Computed values

clean Cu(111), tetrakis(dimethylamido)hafnium adsorbed on a full inhibitor layer of methanesulfonic acid (bound by MeSO3H → CH3SO3* + ½ H2; 5.4 per nm²), less one molecule per cell,, surface cell area 1.48 nm² by r²SCAN+rVV10 (remark: the inhibitors move aside, over an unknown barrier; the reference layer relaxed to a lower form) → minimum interatomic distance between Hf of the adsorbed molecule and O of the inhibitor layer 2.27 Å, elevation of the precursor's Hf above the highest non-hydrogen atom of the undisturbed layer 1.2 Å, net Bader charge of the adsorbed molecule 0.64 e
bare W(110), HfCl4 adsorbed on a full inhibitor layer of methanesulfonic acid (bound by MeSO3H → CH3SO3* + ½ H2; 6.1 per nm²), less one molecule per cell,, 1.48 nm² cell by r²SCAN+rVV10 → minimum interatomic distance between Hf of the adsorbed molecule and O of the inhibitor layer 2.17 Å, elevation of the precursor's Hf above the highest non-hydrogen atom of the undisturbed layer 2.1 Å, net Bader charge of the adsorbed molecule -0.06 e
amorphous SiO2 with 4.1 OH/nm², HfI4 adsorbed on a full inhibitor layer of acetic acid (bound by AcOH + OH* → C2H3O2* + H2O; 3.4 per nm²), surface cell area 1.45 nm² by r²SCAN+rVV10 (remark: one patch of a glass that a learned potential made; the slab has a lower form) → minimum interatomic distance between Hf of the adsorbed molecule and O of the inhibitor layer 2.18 Å, elevation of the precursor's Hf above the highest non-hydrogen atom of the undisturbed layer -0.1 Å, net Bader charge of the adsorbed molecule -0.02 e
amorphous Ta2O5 with 4.7 OH/nm², tetrakis(dimethylamido)hafnium adsorbed on a full inhibitor layer of acetic acid (bound by AcOH + OH* → C2H3O2* + H2O; 3.9 per nm²), less one molecule per cell,, surface cell area 1.27 nm² by r²SCAN+rVV10 (remark: one patch of a glass that a learned potential made; the slab has a lower form) → minimum interatomic distance between Hf of the adsorbed molecule and O of the inhibitor layer 2.25 Å, elevation of the precursor's Hf above the highest non-hydrogen atom of the undisturbed layer -0.6 Å, net Bader charge of the adsorbed molecule 0.04 e
amorphous MoO3 with an OH density of 4.1 nm⁻², as a model of native Mo oxide, HfCl4 adsorbed on a full inhibitor layer of acetylacetone (enol) (bound by Hacac + OH* → C5H7O2* + H2O; 4.1 per nm²), less one molecule per cell,, surface cell area 1.46 nm² by r²SCAN+rVV10 (remark: a better pose may have been missed; one patch of a glass that a learned potential made; the inhibitor has turned some surface atoms into loose molecules, and may etch; the reference layer relaxed to a lower form) → minimum interatomic distance between Hf of the adsorbed molecule and O of the inhibitor layer 2.27 Å, elevation of the precursor's Hf above the highest non-hydrogen atom of the undisturbed layer -0.3 Å, net Bader charge of the adsorbed molecule -0.10 e